Calculated properties

Within SevenNet-l3i5 (machine-learned potential), MnPtCo₃Ni₃ (Amm2) is found to have a volume per atom of 11.7 Å³/atom.